YTiIr2 in Fm-3m, cubic by r²SCAN -> d(log moment)/d(log volume) 9.91, K 169 GPa